1. Ti4Mg3CaN8 (P1): DFT (PBEsol) formation energy per atom -1.41 eV atom⁻¹
2. ZnFeV4 (P4/mmm): DFT (PBEsol) formation energy per atom -0.01 eV atom⁻¹
3. InGa3Al2N6 (R3): PBEsol+D3 (remark: doubtful: it includes the strain energy of another functional's geometry) formation energy per atom -0.98 eV atom⁻¹
4. Cu3Ti4 (I4/mmm): WC (remark: doubtful: it includes the strain energy of another functional's geometry) formation energy per atom -0.12 eV atom⁻¹
5. TiCu2Te3 (P21/m): DFT-LDA (remark: doubtful: it includes the strain energy of another functional's geometry) formation energy per atom -0.30 eV atom⁻¹
6. InB4PSb4 (I-4): MACE-MPA-0 (machine-learned potential) formation energy per atom 0.31 eV atom⁻¹
7. AgLa3N3 (P4/mmm): vdW-DF-C09 formation energy per atom -1.40 eV atom⁻¹
8. Y2LaCaTe4 (P2/m): DFT-LDA (remark: doubtful: it includes the strain energy of another functional's geometry) formation energy per atom -1.51 eV atom⁻¹
9. TaTi2S4Se2 (P3m1): r2SCAN-L (remark: doubtful: it includes the strain energy of another functional's geometry) formation energy per atom -1.16 eV atom⁻¹
10. AlCo2Nb (P4/mmm): PET-OMat-S (machine-learned potential) formation energy per atom -0.35 eV atom⁻¹
11. Sr3Ga3Ge2TaO14 (P321): r2SCAN meta-GGA formation energy per atom -2.60 eV atom⁻¹
12. KPdAu3C6N6 (P312): r2SCAN meta-GGA (remark: doubtful) formation energy per atom 0.26 eV atom⁻¹
13. Ca2Zn4AlGa3 (C222): DFT (PBEsol) formation energy per atom -0.33 eV atom⁻¹
14. MnZnSi (P4/nmm): HSE06 hybrid DFT (remark: not the ground state; doubtful: the cell isn't fully relaxed) formation energy per atom 0.03 eV atom⁻¹
15. Sn4CuInNi2 (P-3m1): DFT (PBEsol) formation energy per atom -0.16 eV atom⁻¹
16. Rh5Pd3Mo (Imm2): SevenNet-l3i5 (machine-learned potential) formation energy per atom -0.07 eV atom⁻¹